With HSE06, we obtain for a (100)-oriented surface of HfZrBi in #107 (11.2 Å thick) a density of states within about 0.2 eV of the Fermi energy of 0.649 states/eV per atom.
Calculations on Ag substituting for Cu in YScCu2O4 in P-3m1 (1 in 8) with B1WC yield a calculated largest gap near E_F of 3.663 eV and a calculated highest occupied to lowest unoccupied eigenvalue gap of 3.663 eV.